| compound | space group | case | method | remark | net spin magnetic moment per cell [μ_B] | maximum site-projected spin moment [μ_B] |
|---|---|---|---|---|---|---|
| CsAuNH3 | C2/c | substitutional Hg impurity at the Au site (Hg_Au), on 1 of 8 sublattice sites | DFT-PBEsol | doubtful | 0.331 | 0.023 |